First-principles data

1. BiSbSTe2 [R3m, No. 160]: HSE06@PBE calculated lowest direct bandgap 0.186 eV
2. CdGeN2 [P3m1], +3% biaxial strain in the (0001) plane: GGA-PBE cell length a 3.427 Å, c-axis lattice parameter 5.732 Å, mass per unit volume 6.069 g/cm^3, mean NN distance 1.970 Å, lattice strain perpendicular to the (0001) planes -1.587 %
3. CoPt2Ni [P3m1]: r²SCAN density of states N(E) averaged over approximately E_F ± 0.2 eV 0.978 states/eV per atom, ⟨v_F⟩ 3.654 10⁵ m/s, spin polarisation near the Fermi level -62.74 %, maximum local spin moment 2.121 μB
4. CaMgH4 [P2_1/m, No. 11], -2.25% biaxial strain in the (010) plane: GGA-PBE (remark: without LO-TO splitting) highest optical phonon frequency at Γ 1379 cm-1
5. wurtzite InN [P6_3mc, No. 186]: GGA-PBEsol cell length a 3.539 Å, c-axis lattice parameter 5.716 Å, mass per unit volume 6.901 g/cm^3, mean NN distance 2.157 Å, minimum first-shell distance around In 2.157 Å, distance from In to its farthest first-shell neighbor 2.166 Å [experimental value: a = 3.545, c = 5.703 Å (wurtzite, polycrystal, c-axis oriented), density 6.89 g/cm³ (hexagonal)]
6. TiCoPt3Si10 [R3m, No. 160]: PET-OMat-S (machine-learned potential) bulk elastic modulus 131 GPa
7. YSc2AlN4 [I-4m2, No. 119]: GGA-PBEsol volume 11.5 Å³ per atom
8. TiSiC2 [P3m1, No. 156]: r²SCAN (remark: doubtful: it includes the strain energy of another functional's geometry) formation energy per atom -0.29 eV atom⁻¹
9. Ta2NbC3 [C2/m, No. 12], Immm order: GGA-PBEsol density of states N(E) averaged over approximately E_F ± 0.4 eV 0.333 states/eV per atom
10. YScO3 [P6_3/mmc, No. 194], +3% biaxial strain in the (0001) plane, other dimensions held: PET-OMat-S+D3(BJ) (machine-learned potential) energy relative to the unstrained structure 26.75 meV per atom, mean in-plane stress σ_∥ (positive = tensile) 9.832 GPa
11. Sr2ZrSnO6 [P4/mcc, No. 124]: MACE-MPA-0 (machine-learned potential) volume 14.1 Å³ per atom
12. β-NiZn [Pm-3m]: r²SCAN (remark: doubtful: it includes the strain energy of another functional's geometry) formation energy per atom -0.24 eV atom⁻¹